crystal  symmetry  system  functional  remark  result  measured
InScAl3N5  R3m  -  MN15-L  -  calculated minimum direct energy gap 1.787 eV  -
Rb2PdAsP  P21/m  -  DFT (r2SCAN)  doubtful  CBM effective mass 0.89 mₑ  -
Ga2In2As3Sb  P3m1  under uniaxial strain of +1.6% in the [1-100] direction  DFT (PBEsol)  -  energy relative to the unstrained structure 1.528 meV atom⁻¹; uniaxial tensile stress (negative in compression) 1.128 GPa  -
Mg4Bi2O  I4/mmm  -  hybrid DFT (HSE06)  -  formation energy -0.9 eV/atom  -
C54 Al2Ru  -  under uniaxial strain of -1.5% in the [010] direction  evGW0@r²SCAN  -  calculated minimum direct energy gap 1.593 eV  -
Au3Pt  P4/mmm  -  DFT (LDA)  -  density of states within about 0.2 eV of the Fermi energy 0.405 states/eV per atom; Fermi-surface average of vF 7.817 10⁵ m/s  -
SnAg3  Pmm2  -  WC  -  calculated Eg 0.0 eV  SnAg3 (Pmmn): band gap = 0 eV (a metal, no gap)
Hg4MgSTe4  Imm2  under uniaxial strain of -2% in the [001] direction  MACE-MPA-0 (machine-learned potential)  -  lowest ω_opt(Γ) (< 0 if imaginary) 18.12 1/cm  -